DFT results

Crystal; Space group; System; Method; Density of electronic states g(E) within roughly 0.4 eV on either side of the Fermi level [states/eV per atom]
Ta2TiSi3C6; P3m1; neutral Ti-on-Ta antisite (site 1 of 2), 36-atom cell; r²SCAN+D3(BJ); 0.289